{"formula": "surface reaction CH2CHCHCHO_ads → CH2CHCHCO_ads + H_ads on single-crystal Ru(0001)", "xc": "rev-vdW-DF2", "TS C···H distance (bond cleavage) [Å]": 1.52, "imaginary frequency of the transition state (magnitude, rigid slab) [cm⁻¹]": 714, "Q_ads^TS (Bader, net) [e]": -0.74, "ZPE correction to the forward barrier [eV]": -0.12}